[r2SCAN-D4 on a saddle from the learned potential OrbMol-v2] CoCl₂ + H₂O → CoH(OH)Cl₂ (gas phase, oxidative addition) (remark: not checked against measurements; DFT didn't confirm this saddle): transition-state electronic energy relative to the separated reactants (quartet path) = 150.8 kJ/mol
[ωB97M-V on a saddle from the learned potential OrbMol-v2] the gas-phase ligand exchange InF3 + SnCl4 → InClF2 + SnCl3F (remark: not checked against measurements; DFT didn't confirm this saddle): transition-state electronic energy relative to the separated reactants (singlet path, step 2 of 2) = -93.9 kJ/mol
[r2SCAN-D4 on a saddle from the learned potential OrbMol-v2] gas-phase silylation Ta((CH₃)₃CN)(N(CH₃)₂)3 + SiHCl₃ → Ta((CH₃)₃CN)(N(CH₃)₂)2(SiCl₃) + HN(CH₃)₂ (remark: not checked against measurements; DFT didn't confirm this saddle): transition-state electronic energy relative to the separated reactants (singlet path, step 2 of 2) = 45.6 kJ/mol
[PW6B95-D3(BJ) on a saddle from the learned potential OrbMol-v2] gas-phase oxidative addition TaHCp2 + PH3 → TaH2(PH2)Cp2 (remark: not checked against measurements; DFT didn't confirm this saddle; strong spin-orbit coupling is left out): transition-state electronic energy relative to the separated reactants (triplet path) = 141.6 kJ/mol
[PW6B95-D3(BJ) on a saddle from the learned potential OrbMol-v2] the gas-phase ligand exchange PtH(CH3)(CO)2 + AlH3 → PtH2(CO)2 + AlH2(CH3) (remark: not checked against measurements; DFT didn't confirm this saddle): transition-state electronic energy relative to the separated reactants (singlet path) = -52.1 kJ/mol